DFT results

1. Fe2NiIr [P4/mmm, tetragonal]: r²SCAN density 11.96 g cm⁻³, energy relative to competing phases 66 meV per atom, cohesive energy per atom 5.38 eV atom⁻¹, total density of states (TDOS) at EF 0.82 per eV per atom
2. HfZrCo6B4 [P6/mmm, hexagonal]: PBE magnetization M 0.00 μB per atom
3. KNaMoO4 [P3, trigonal]: r²SCAN theoretical smallest direct gap 4.95 eV
4. PmSmN2 [R-3m, rhombohedral], compare: mixture: PBEsol against the same mixture PBEsol decomposition energy ΔE_decomp (compound minus competing-phase mixture) 1 meV per atom